- YAg2In intermetallic [Fm-3m]: PBEsol + Boltzmann transport with electron-phonon scattering (remark: the same calculation in r2SCAN missed its lab check) phonon-limited electrical resistivity at 295 K 20.0 μΩ·cm, carrier mean free path of the electrons at 295 K, as the ρλ product over the electron-phonon resistivity 7.76 nm
- isolated system of one neutral potassium atom and one neutral thallium atom, lowest electronic state found, head-on collision, vs. center-of-mass energy: scalar-relativistic CCSD(T) (remark: not checked against measurements; lacks spin-orbit coupling, which matters here) distance of closest approach at 1 eV 2.487 angstrom, distance of closest approach at 3 eV 2.174 angstrom, distance of closest approach at 10 eV 1.812 angstrom, distance of closest approach at 30 eV 1.484 angstrom, distance of closest approach at 100 eV 1.150 angstrom
- Si, N(i)-O(i) associate, charge -1, atom: Si with 1 O at 1.64 Å, 1 N at 1.72 Å and 2 Si at 2.33 Å, 1.6 Å from the defect: HSE06 ΔSCF on r²SCAN geometries (remark: such values missed their lab check; one k-point can split like atoms by about 0.3 eV; the frozen core may make Si's shifts 10 to 20% too large) binding-energy shift of the Si 2p photoemission peak from its position in the defect-free material 0.90 eV
- SiC (polytype 3C, space group F-43m, dopant N, C-site dopant occupancy 3.7%, concentration 1.8×10²¹ cm⁻³), neutral dopants on a regular lattice, r2SCAN cell of the dopant-free crystal, SOC off: r2SCAN (remark: the same calculation in HSE06 missed its lab check) theoretical ΔE_g on doping (host-like band edges) -0.007 eV
- indium-doped wurtzite GaN (33.3% of cation sites), (0001) film, ε_xx = ε_yy = -1%, single SQS cell (Ga32In16N48): r²SCAN+rVV10 (remark: not checked against measurements) ε_11^S (static, ⊥ c) 10.41, static dielectric tensor component ε_33 at fixed strain 11.68
- electron-impact cracking of SiFCl2Br gas to SiCl2Br⁺ + F + 2e⁻: B2GP-PLYP-D3(BJ)//ωB97X-D3(BJ) (remark: not checked against measurements) thermochemical threshold at 0 K 14.19 eV
- gas-phase reaction InH2(SH) → InH + H2S: r²SCAN-D4//PBE0-D3(BJ) (remark: not checked against measurements) single-step barrier height in enthalpy at 298 K 174.5 kJ mol⁻¹
- CH adsorbed on Ni/Si-terminated NiSi(111) precovered with 10.4 Si per nm², 1.16 nm² cell: rev-vdW-DF2 (remark: this method missed its lab check on clean surfaces) E_f (vs. CH4(g), H2(g)) 0.40 eV, weakening of adsorption relative to the clean surface (positive if weaker) -0.54 eV
- the gas-phase dissociation GeCl3(Me-amd) → GeCl2(Me-amd) + Cl, Me-amd: N,N'-dimethylacetamidinato: B2GP-PLYP-D3(BJ)//ωB97X-D3(BJ) (remark: not checked against measurements) D_0 3.76 eV
- anatase TiO2 [I41/amd], interstitial N, with the pure elements as reservoirs: rev-vdW-DF2 with HSE06 band edges (remark: a lower state may be missing; not checked against measurements) ΔH_f (E_F = E_VBM + E_g/2) 2.55 eV, thermodynamically stable charge state at E_F = E_VBM + E_g/2 3 e
- α-Si3N4 [P31c], Cr on Si's site, on the 6c site with 4 N neighbours at a mean 1.74 Å: DD-RSH-CAM (remark: this method missed its lab check on levels) no-phonon line energy for electron trapping by the defect in charge state 0 4.29 eV, Franck–Condon shift for electron capture at charge 0 1.03 eV, avg. phonon energy (e⁻ capture at q = 0) 111 meV, lower bound on the Huang–Rhys factor S for electron capture in charge state 0 9.3, classical barrier for nonradiative electron capture in the 0 charge state 2.57 eV, luminescence band maximum for radiative capture of an electron by the defect with charge 0 3.26 eV
- reaction RhCp(CO)2* + O* → Rh(cyclo[CCHCHCHCH])(CO)2* + OH* on Rh(111): harmonic transition-state theory on optB88-vdW//rev-vdW-DF2 (remark: the same calculation in rev-vdW-DF2 missed its lab check on barriers) log10 of the forward reaction rate per site in s⁻¹ at unit coverages and 200 °C 2.8, log10 of the forward reaction rate per site in s⁻¹ at unit coverages and 300 °C 4.5, log10 of the forward reaction rate per site in s⁻¹ at unit coverages and 400 °C 5.7